Within optB88-vdW//r²SCAN+rVV10, the reaction Mo(PhEt)2 → C16H19Mo* + H* (by C-H scission, on the surface's metal atoms; Mo(PhEt)2 = bis(ethylbenzene)molybdenum) at a full inhibitor layer of bis(dimethylamino)dimethylsilane (bound by SiMe2(NMe2)2 → SiC4H12N* + C2H6N*; 1.1 per nm²) on bare TiN(100) (1.78 nm² cell) (remark: not checked against measurements; a structure isn't fully relaxed) is found to have a TS energy relative to separated reactants of 0.95 eV, an ETS(inhibited) − ETS(uninhibited), each at its best site of 1.06 eV and a reaction energy to the adsorbed products, relative to the separated reactants of 0.83 eV.